[r²SCAN] Rb2ScInI2Br4 (P-1): density = 3.802 g/cc, mean distance to the closest neighbouring atom = 2.923 Å, a-axis lattice constant = 7.748 Å, unit-cell parameter b = 7.843 Å, unit cell dimension c = 8.282 Å, mean I NN distance = 2.942 Å
[r²SCAN] ordered Cd0.5Zn0.5Te (I-42d): density = 5.668 g/cc, mean distance to the closest neighbouring atom = 2.699 Å, a-axis lattice constant = 6.353 Å, unit cell dimension c = 12.57 Å, average distance from Cd to its 4 nearest neighbors = 2.834 Å